Computed values

DFT (r2SCAN) predicts that hexagonal GaN (P63mc) with Sn substituting for 2.78% of the Ga atoms (1.2×10²¹ cm⁻³) (periodic array of neutral dopants, at the undoped r2SCAN lattice, no spin-orbit coupling) (remark: not checked against measurements) has a shift of the valence band edge on doping (aligned at the host's cores) of -0.043 eV, a spectral weight kept by the valence band edge of 98 %, a share of the valence band edge on Sn of 0.3 %, a shift of the conduction band edge on doping (aligned at the host's cores) of -0.165 eV, a spectral weight kept by the conduction band edge of 97 % and a share of the conduction band edge on Sn of 3.5 %.
HSE06 on r²SCAN geometries gives β-Ga₂O₃:Sn (C2/m, [Sn] = 9.5×10²⁰ cm⁻³, on 2.5% of Ga sites) (periodic array of neutral dopants, site beside 6 O, at the undoped r2SCAN lattice, no spin-orbit coupling) (remark: not checked against measurements) a shift of the valence band edge on doping (aligned at the host's cores) of -0.037 eV, a spectral weight kept by the valence band edge of 97 %, a share of the valence band edge on Sn of 0.0 %, a shift of the conduction band edge on doping (aligned at the host's cores) of -0.200 eV, a spectral weight kept by the conduction band edge of 99 % and a share of the conduction band edge on Sn of 3.8 %.
TASK on r²SCAN geometries gives InGaZnO4 (R3m) with Si on 25% of the Ga sites (3.1×10²¹ cm⁻³) (crystal with Ga and Zn in separate layers, periodic array of neutral dopants, at the undoped r2SCAN lattice, no spin-orbit coupling) (remark: not checked against measurements) a shift of the valence band edge on doping (aligned at the host's cores) of -0.150 eV, a spectral weight kept by the valence band edge of 96 %, a share of the valence band edge on Si of 0.1 %, a shift of the conduction band edge on doping (aligned at the host's cores) of -0.212 eV, a spectral weight kept by the conduction band edge of 97 % and a share of the conduction band edge on Si of 3.3 %.
DFT (r2SCAN) gives hexagonal ZnO (P63mc) with Be substituting for 2.78% of the Zn atoms (1.2×10²¹ cm⁻³) (periodic array of neutral dopants, at the undoped r2SCAN lattice, no spin-orbit coupling) (remark: not checked against measurements) a shift of the valence band edge on doping (aligned at the host's cores) of -0.040 eV, a spectral weight kept by the valence band edge of 93 %, a share of the valence band edge on Be of 0.0 %, a shift of the conduction band edge on doping (aligned at the host's cores) of 0.017 eV, a spectral weight kept by the conduction band edge of 100 % and a share of the conduction band edge on Be of 0.8 %.
HSE06 on r²SCAN geometries predicts that 3C-SiC (F-43m) with Sb on 3.12% of the C sites (1.5×10²¹ cm⁻³) (periodic array of neutral dopants, at the undoped r2SCAN lattice, no spin-orbit coupling) (remark: not checked against measurements) has a shift of the valence band edge on doping (aligned at the host's cores) of 0.434 eV, a spectral weight kept by the valence band edge of 52 %, a share of the valence band edge on Sb of 28 %, a shift of the conduction band edge on doping (aligned at the host's cores) of -0.155 eV, a spectral weight kept by the conduction band edge of 97 % and a share of the conduction band edge on Sb of 4.6 %.
LAK on r²SCAN geometries gives C-doped GaAs (F-43m, 6.25% of As sites substituted, 1.4×10²¹ cm⁻³) (periodic array of neutral dopants, at the undoped r2SCAN lattice, no spin-orbit coupling) (remark: not checked against measurements) a shift of the valence band edge on doping (aligned at the host's cores) of 0.064 eV, a spectral weight kept by the valence band edge of 96 %, a share of the valence band edge on C of 3.6 %, a shift of the conduction band edge on doping (aligned at the host's cores) of -0.214 eV, a spectral weight kept by the conduction band edge of 91 % and a share of the conduction band edge on C of 4.7 %.
LAK on r²SCAN+rVV10 geometries predicts that hexagonal 2H-WSe₂ (P63/mmc) with W sites 3.12% occupied by Ta (5.0×10²⁰ dopants/cm³) (bulk layered crystal, periodic array of neutral dopants, at the undoped r2SCAN+rVV10 lattice, no spin-orbit coupling) (remark: not checked against measurements) has a shift of the valence band edge on doping (aligned at the host's cores) of 0.062 eV, a spectral weight kept by the valence band edge of 97 %, a share of the valence band edge on Ta of 3.1 %, a shift of the conduction band edge on doping (aligned at the host's cores) of 0.027 eV, a spectral weight kept by the conduction band edge of 98 % and a share of the conduction band edge on Ta of 0.7 %.
TASK on r²SCAN geometries predicts that heavily doped InP (F-43m) with 3.12% substitution of In by Ge ([Ge] = 6.1×10²⁰ cm⁻³) (periodic array of neutral dopants, at the undoped r2SCAN+rVV10 lattice, no spin-orbit coupling) (remark: not checked against measurements; its carriers are neither clearly free nor bound) has a shift of the valence band edge on doping (aligned at the host's cores) of -0.029 eV, a spectral weight kept by the valence band edge of 99 %, a share of the valence band edge on Ge of 0.3 % and a spin splitting of the valence band edge (minority minus majority) of 0.016 eV.
HSE06 on r²SCAN geometries predicts that InGaZnO4 (R3m) with Si on 11.1% of the Ga sites (1.4×10²¹ cm⁻³) (crystal with Ga and Zn in separate layers, periodic array of neutral dopants, at the undoped r2SCAN lattice, no spin-orbit coupling) (remark: not checked against measurements) has a shift of the valence band edge on doping (aligned at the host's cores) of -0.069 eV, a spectral weight kept by the valence band edge of 96 %, a share of the valence band edge on Si of 0.1 %, a shift of the conduction band edge on doping (aligned at the host's cores) of -0.200 eV, a spectral weight kept by the conduction band edge of 99 % and a share of the conduction band edge on Si of 1.4 %.
DFT (r2SCAN) predicts that Si:Sn (Fd-3m, [Sn] = 7.7×10²⁰ cm⁻³, 1.56% of Si sites) (periodic array of neutral dopants, at the undoped r2SCAN lattice, no spin-orbit coupling) (remark: not checked against measurements) has a shift of the valence band edge on doping (aligned at the host's cores) of 0.037 eV, a spectral weight kept by the valence band edge of 97 %, a share of the valence band edge on Sn of 4.5 %, a shift of the conduction band edge on doping (aligned at the host's cores) of 0.000 eV, a spectral weight kept by the conduction band edge of 99 % and a share of the conduction band edge on Sn of 2.1 %.
LAK on r²SCAN geometries predicts that β-Ga₂O₃:F (C2/m, [F] = 6.3×10²⁰ cm⁻³, on 1.11% of O sites) (periodic array of neutral dopants, site beside 3 Ga (1 of them tetrahedral), at the undoped r2SCAN lattice, site symmetry m, no spin-orbit coupling) (remark: not checked against measurements; another form is close in energy, and other methods may prefer it) has a shift of the valence band edge on doping (aligned at the host's cores) of -0.018 eV, a spectral weight kept by the valence band edge of 97 %, a share of the valence band edge on F of 0.0 %, a shift of the conduction band edge on doping (aligned at the host's cores) of -0.060 eV, a spectral weight kept by the conduction band edge of 99 % and a share of the conduction band edge on F of 0.3 %.
DFT (r2SCAN) gives heavily doped InP (F-43m) with 1.56% substitution of In by Ge ([Ge] = 3.1×10²⁰ cm⁻³) (periodic array of neutral dopants, at the undoped r2SCAN+rVV10 lattice, no spin-orbit coupling) (remark: not checked against measurements; its carriers are neither clearly free nor bound) a shift of the valence band edge on doping (aligned at the host's cores) of -0.017 eV, a spectral weight kept by the valence band edge of 99 % and a share of the valence band edge on Ge of 0.1 %.
LAK on r²SCAN geometries gives β-Ga₂O₃:W (C2/m, [W] = 9.5×10²⁰ cm⁻³, on 2.5% of Ga sites) (periodic array of neutral dopants, site beside 6 O, at the undoped r2SCAN lattice, no spin-orbit coupling) (remark: not checked against measurements; dopant states pin the Fermi level, so the carrier count is an estimate) a shift of the valence band edge on doping (aligned at the host's cores) of -0.025 eV, a spectral weight kept by the valence band edge of 99 %, a share of the valence band edge on W of 0.1 %, a spin splitting of the valence band edge (minority minus majority) of 0.011 eV, a shift of the conduction band edge on doping (aligned at the host's cores) of 0.060 eV and a spectral weight kept by the conduction band edge of 78 %.
DFT (r2SCAN) gives heavily doped SiGe (F-43m) with 1.56% substitution of Ge by P ([P] = 3.7×10²⁰ cm⁻³) (ordered alloy, periodic array of neutral dopants, at the undoped r2SCAN lattice, no spin-orbit coupling) (remark: not checked against measurements) a shift of the valence band edge on doping (aligned at the host's cores) of -0.028 eV, a spectral weight kept by the valence band edge of 99 %, a share of the valence band edge on P of 0.5 %, a shift of the conduction band edge on doping (aligned at the host's cores) of -0.045 eV, a spectral weight kept by the conduction band edge of 97 % and a share of the conduction band edge on P of 2.7 %.
LAK on r²SCAN geometries predicts that ZnO (P63mc) with Cd on 6.25% of the Zn sites (2.6×10²¹ cm⁻³) (periodic array of neutral dopants, at the undoped r2SCAN lattice, no spin-orbit coupling) (remark: not checked against measurements) has a shift of the valence band edge on doping (aligned at the host's cores) of 0.054 eV, a spectral weight kept by the valence band edge of 94 %, a share of the valence band edge on Cd of 2.2 %, a shift of the conduction band edge on doping (aligned at the host's cores) of -0.064 eV, a spectral weight kept by the conduction band edge of 99 % and a share of the conduction band edge on Cd of 7.1 %.
DFT (r2SCAN) predicts that heavily doped InAs (F-43m) with 3.12% substitution of As by C ([C] = 5.6×10²⁰ cm⁻³) (periodic array of neutral dopants, at the undoped r2SCAN+rVV10 lattice, no spin-orbit coupling) (remark: not checked against measurements) has a shift of the valence band edge on doping (aligned at the host's cores) of 0.027 eV, a spectral weight kept by the valence band edge of 98 %, a share of the valence band edge on C of 2.0 %, a shift of the conduction band edge on doping (aligned at the host's cores) of -0.059 eV, a spectral weight kept by the conduction band edge of 97 % and a share of the conduction band edge on C of 2.1 %.
HSE06 on r²SCAN geometries predicts that crystalline InGaZnO₄ (R3m) at a substitutional Be doping level of 3.1×10²¹/cm³ (Zn-site fraction 25%) (crystal with Ga and Zn in separate layers, periodic array of neutral dopants, at the undoped r2SCAN lattice, no spin-orbit coupling) (remark: not checked against measurements) has a shift of the valence band edge on doping (aligned at the host's cores) of -0.086 eV, a spectral weight kept by the valence band edge of 68 %, a share of the valence band edge on Be of 0.3 %, a shift of the conduction band edge on doping (aligned at the host's cores) of 0.045 eV, a spectral weight kept by the conduction band edge of 99 % and a share of the conduction band edge on Be of 1.4 %.
DFT (r2SCAN) gives Si:B (Fd-3m, [B] = 2.3×10²⁰ cm⁻³, 0.463% of Si sites) (periodic array of neutral dopants, at the undoped r2SCAN lattice, no spin-orbit coupling) (remark: not checked against measurements) a shift of the valence band edge on doping (aligned at the host's cores) of 0.030 eV, a spectral weight kept by the valence band edge of 99 %, a share of the valence band edge on B of 0.9 %, a shift of the conduction band edge on doping (aligned at the host's cores) of 0.021 eV, a spectral weight kept by the conduction band edge of 100 % and a share of the conduction band edge on B of 0.1 %.
LAK on r²SCAN geometries gives Si₃Ge (P-4m2) with 4.17% P occupancy of the Si sites (dopant density 1.5×10²¹ cm⁻³) (ordered alloy, periodic array of neutral dopants, site beside 4 Si, at the undoped r2SCAN lattice, site symmetry -42m, no spin-orbit coupling) (remark: not checked against measurements; another form is close in energy, and other methods may prefer it) a shift of the valence band edge on doping (aligned at the host's cores) of -0.103 eV, a spectral weight kept by the valence band edge of 98 %, a share of the valence band edge on P of 2.3 %, a shift of the conduction band edge on doping (aligned at the host's cores) of -0.045 eV, a spectral weight kept by the conduction band edge of 100 % and a share of the conduction band edge on P of 2.2 %.
DFT (r2SCAN) predicts that InGaZnO4 (R3m) with Ge on 25% of the In sites (3.1×10²¹ cm⁻³) (crystal with Ga and Zn in separate layers, periodic array of neutral dopants, at the undoped r2SCAN lattice, no spin-orbit coupling) (remark: not checked against measurements) has a shift of the valence band edge on doping (aligned at the host's cores) of 0.038 eV, a spectral weight kept by the valence band edge of 97 %, a share of the valence band edge on Ge of 0.0 %, a shift of the conduction band edge on doping (aligned at the host's cores) of -0.344 eV, a spectral weight kept by the conduction band edge of 93 % and a share of the conduction band edge on Ge of 8.1 %.
TASK on r²SCAN geometries predicts that SiGe (F-43m) with P on 3.12% of the Si sites (7.3×10²⁰ cm⁻³) (ordered alloy, periodic array of neutral dopants, at the undoped r2SCAN lattice, no spin-orbit coupling) (remark: not checked against measurements) has a shift of the valence band edge on doping (aligned at the host's cores) of -0.059 eV, a spectral weight kept by the valence band edge of 99 %, a share of the valence band edge on P of 1.4 %, a shift of the conduction band edge on doping (aligned at the host's cores) of -0.082 eV, a spectral weight kept by the conduction band edge of 95 % and a share of the conduction band edge on P of 5.6 %.
DFT (r2SCAN) gives heavily doped SiGe (F-43m) with 1.56% substitution of Ge by Sn ([Sn] = 3.7×10²⁰ cm⁻³) (ordered alloy, periodic array of neutral dopants, at the undoped r2SCAN lattice, no spin-orbit coupling) (remark: not checked against measurements) a shift of the valence band edge on doping (aligned at the host's cores) of 0.013 eV, a spectral weight kept by the valence band edge of 99 %, a share of the valence band edge on Sn of 1.7 %, a shift of the conduction band edge on doping (aligned at the host's cores) of 0.001 eV, a spectral weight kept by the conduction band edge of 99 % and a share of the conduction band edge on Sn of 0.8 %.
DFT (r2SCAN) predicts that 3C-SiC (F-43m) with Sn on 0.926% of the Si sites (4.5×10²⁰ cm⁻³) (periodic array of neutral dopants, at the undoped r2SCAN lattice, no spin-orbit coupling) (remark: not checked against measurements) has a shift of the valence band edge on doping (aligned at the host's cores) of 0.004 eV, a spectral weight kept by the valence band edge of 98 %, a share of the valence band edge on Sn of 0.9 %, a shift of the conduction band edge on doping (aligned at the host's cores) of 0.005 eV, a spectral weight kept by the conduction band edge of 99 % and a share of the conduction band edge on Sn of 1.3 %.
DFT (r2SCAN) gives Si:B (Fd-3m, [B] = 7.7×10²⁰ cm⁻³, 1.56% of Si sites) (periodic array of neutral dopants, at the undoped r2SCAN lattice, no spin-orbit coupling) (remark: not checked against measurements) a shift of the valence band edge on doping (aligned at the host's cores) of 0.082 eV, a spectral weight kept by the valence band edge of 99 %, a share of the valence band edge on B of 2.2 %, a shift of the conduction band edge on doping (aligned at the host's cores) of 0.069 eV, a spectral weight kept by the conduction band edge of 100 % and a share of the conduction band edge on B of 0.6 %.
LAK on r²SCAN geometries gives heavily doped GaAs (F-43m) with 3.12% substitution of As by Se ([Se] = 6.9×10²⁰ cm⁻³) (periodic array of neutral dopants, at the undoped r2SCAN lattice, no spin-orbit coupling) (remark: not checked against measurements) a shift of the valence band edge on doping (aligned at the host's cores) of -0.071 eV, a spectral weight kept by the valence band edge of 99 %, a share of the valence band edge on Se of 1.6 %, a shift of the conduction band edge on doping (aligned at the host's cores) of -0.127 eV, a spectral weight kept by the conduction band edge of 84 % and a share of the conduction band edge on Se of 3.4 %.
DFT (r2SCAN) predicts that β-Ga₂O₃:Cl (C2/m, [Cl] = 9.5×10²⁰ cm⁻³, on 1.67% of O sites) (periodic array of neutral dopants, site beside 3 Ga (1 of them tetrahedral), at the undoped r2SCAN lattice, no spin-orbit coupling) (remark: not checked against measurements) has a shift of the valence band edge on doping (aligned at the host's cores) of -0.005 eV, a spectral weight kept by the valence band edge of 96 %, a share of the valence band edge on Cl of 1.4 %, a shift of the conduction band edge on doping (aligned at the host's cores) of -0.003 eV, a spectral weight kept by the conduction band edge of 99 % and a share of the conduction band edge on Cl of 0.8 %.
HSE06 on r²SCAN geometries predicts that heavily doped SiGe (F-43m) with 3.7% substitution of Si by P ([P] = 8.7×10²⁰ cm⁻³) (ordered alloy, periodic array of neutral dopants, at the undoped r2SCAN lattice, no spin-orbit coupling) (remark: not checked against measurements) has a shift of the valence band edge on doping (aligned at the host's cores) of -0.059 eV, a spectral weight kept by the valence band edge of 98 %, a share of the valence band edge on P of 1.4 %, a shift of the conduction band edge on doping (aligned at the host's cores) of -0.074 eV, a spectral weight kept by the conduction band edge of 97 % and a share of the conduction band edge on P of 3.8 %.
HSE06 on r²SCAN geometries predicts that hexagonal GaN (P63mc) with O substituting for 6.25% of the N atoms (2.7×10²¹ cm⁻³) (periodic array of neutral dopants, at the undoped r2SCAN lattice, no spin-orbit coupling) (remark: not checked against measurements) has a shift of the valence band edge on doping (aligned at the host's cores) of -0.106 eV, a spectral weight kept by the valence band edge of 91 %, a share of the valence band edge on O of 0.7 %, a shift of the conduction band edge on doping (aligned at the host's cores) of -0.661 eV, a spectral weight kept by the conduction band edge of 88 % and a share of the conduction band edge on O of 6.6 %.
DFT (r2SCAN) predicts that c-Ge (Fd-3m) containing 1.4×10²¹ Si atoms per cm³ on lattice sites (3.12 at.%) (periodic array of neutral dopants, at the undoped r2SCAN lattice, no spin-orbit coupling, conduction band edge taken at L) (remark: not checked against measurements) has a shift of the valence band edge on doping (aligned at the host's cores) of -0.019 eV, a spectral weight kept by the valence band edge of 100 %, a share of the valence band edge on Si of 1.9 %, a shift of the conduction band edge on doping (aligned at the host's cores) of 0.007 eV, a spectral weight kept by the conduction band edge of 99 % and a share of the conduction band edge on Si of 2.6 %.
DFT (r2SCAN) gives crystalline InGaZnO₄ (R3m) at a substitutional La doping level of 3.1×10²¹/cm³ (In-site fraction 25%) (crystal with Ga and Zn in separate layers, periodic array of neutral dopants, at the undoped r2SCAN lattice, no spin-orbit coupling) (remark: not checked against measurements) a shift of the valence band edge on doping (aligned at the host's cores) of 0.001 eV, a spectral weight kept by the valence band edge of 96 %, a share of the valence band edge on La of 0.4 %, a shift of the conduction band edge on doping (aligned at the host's cores) of 0.327 eV, a spectral weight kept by the conduction band edge of 86 % and a share of the conduction band edge on La of 0.7 %.
TASK on r²SCAN geometries predicts that SnO₂ (P42/mnm) at a substitutional Ge doping level of 5.7×10²⁰/cm³ (2.08% of Sn positions) (periodic array of neutral dopants, at the undoped r2SCAN lattice, no spin-orbit coupling) (remark: not checked against measurements) has a shift of the valence band edge on doping (aligned at the host's cores) of 0.034 eV, a spectral weight kept by the valence band edge of 97 %, a share of the valence band edge on Ge of 0.0 %, a shift of the conduction band edge on doping (aligned at the host's cores) of -0.040 eV, a spectral weight kept by the conduction band edge of 100 % and a share of the conduction band edge on Ge of 1.6 %.
TASK on r²SCAN geometries predicts that crystalline InGaZnO₄ (R3m) at a substitutional Zr doping level of 1.4×10²¹/cm³ (Zn-site fraction 11.1%) (crystal with Ga and Zn in separate layers, periodic array of neutral dopants, at the undoped r2SCAN lattice, no spin-orbit coupling) (remark: not checked against measurements) has a shift of the valence band edge on doping (aligned at the host's cores) of -0.218 eV, a spectral weight kept by the valence band edge of 68 %, a share of the valence band edge on Zr of 0.3 %, a shift of the conduction band edge on doping (aligned at the host's cores) of -0.126 eV, a spectral weight kept by the conduction band edge of 98 % and a share of the conduction band edge on Zr of 0.7 %.